formula & symmetry & method & elastic shear modulus [GPa] & modulus of elasticity [GPa] \\
\hline
Cu$_2$Ti & Cmcm, #63 & r²SCAN & 54 & 145 \\